r2SCAN run on PdPtCuGa [No. 129] finished: mean atomic volume = 13.8 Å³ per atom
r2SCAN run on AgReO₄ [No. 88] finished: ε∞ = 4.28, lowest optical phonon frequency = 65 cm^-1, highest zone-centre phonon wavenumber with the longitudinal-optical (LO) correction = 958 cm^-1, spectral width with ε′ < 0 between 770 and 1250 cm⁻¹ = 51 cm^-1